Computed values

Sr2GaNbO6 (P4/mmm) was studied in AM05, where its harmonic mean of the directional hole effective masses equals 1.273 mₑ.